With r²SCAN+rVV10, we obtain for trigonal Mo2Te3Se (space group P3m1, trigonal) a mean Bader basin volume (Mo) of 15.6 Å³, a mean Bader basin volume (Te) of 29.6 Å³ and a mean Bader basin volume (Se) of 26.0 Å³. With r²SCAN, we obtain for La2Ru2Ga3 (space group P-1) a mean Bader basin volume (La) of 22.5 Å³, a mean Bader basin volume (Ru) of 21.8 Å³ and a mean Bader basin volume (Ga) of 18.1 Å³. Calculations on monoclinic Zr2NiCu (space group Pm, monoclinic) with r²SCAN yield a mean Bader basin volume (Zr) of 15.4 Å³, a mean Bader basin volume (Ni) of 18.9 Å³ and a mean Bader basin volume (Cu) of 18.5 Å³. With r²SCAN, we obtain for Sc4RhAg2In (space group R-3m) a mean Bader basin volume (Sc) of 11.9 Å³, a mean Bader basin volume (Rh) of 29.5 Å³, a mean Bader basin volume (Ag) of 25.8 Å³ and a mean Bader basin volume (In) of 28.7 Å³. Calculations on perovskite terbium chromite with r²SCAN+U yield a mean Bader basin volume (Tb) of 13.2 Å³, a mean Bader basin volume (Cr) of 7.4 Å³ and a mean Bader basin volume (O) of 11.5 Å³. Calculations on VMnCoRu (space group F-43m) with r²SCAN yield a mean Bader basin volume (V) of 9.6 Å³, a mean Bader basin volume (Mn) of 10.6 Å³, a mean Bader basin volume (Co) of 13.0 Å³ and a mean Bader basin volume (Ru) of 17.9 Å³. With r²SCAN, we obtain for tetragonal ScZrAl2 (space group P4/mmm, tetragonal) a mean Bader basin volume (Sc) of 12.9 Å³, a mean Bader basin volume (Zr) of 17.6 Å³ and a mean Bader basin volume (Al) of 23.4 Å³. With r²SCAN+rVV10, we obtain for monoclinic Sr2Pd2As (space group C2/m, monoclinic) a mean Bader basin volume (Sr) of 20.3 Å³, a mean Bader basin volume (Pd) of 29.6 Å³ and a mean Bader basin volume (As) of 27.1 Å³.